Simulation summary

Crystal  Space group  Case  Functional  Remark  Result
GeBi$_{2}$Se$_{2}$Te$_{2}$  R3m, rhombohedral  free-standing 2D crystal, layer number N = 1  rev-vdW-DF2  -  conduction band minimum below the vacuum level 5.17 eV
BiVC$_{2}$  P6$_{3}$mc, hexagonal  free-standing 2D crystal, layer number N = 1  PBE+D3(BJ)  doubtful  conduction band minimum below the vacuum level 5.12 eV
(11$\bar{2}$0) TiNbInC surface  P$\bar{6}$m2, hexagonal  4.7 Å thin film  PBEsol  -  work function Φ 3.87 eV
(110) chalcopyrite silver selenogallate surface  -  6.4 Å thin film  PBEsol+D3(BJ)  -  ionization energy 5.77 eV
Ga$_{5}$AlN$_{6}$  R3, rhombohedral  Fe on the Ga site (site 1 of 3), 20% Fe doping  PBEsol  -  total spin magnetic moment of the cell 5 Bohr magnetons; largest local magnetic moment (spin contribution) 3.437 Bohr magnetons
InGaAlAsSb$_{2}$  Cm, monoclinic  -  PBE  -  average volume per atom 29.9 Å³/atom
TiSn$_{2}$Si$_{3}$O$_{12}$  P2, monoclinic  -  PBEsol  -  average distance from Ti to its 4 nearest neighbors 1.801 Å; average distance from Sn to its 4 nearest neighbors 1.941 Å
(100) monoclinic cobalt monogermanide surface  C2/m, monoclinic  17.1 Å thin film  PBEsol  -  DOS near E$_{F}$ (about ±0.2 eV) 0.677 states/eV per atom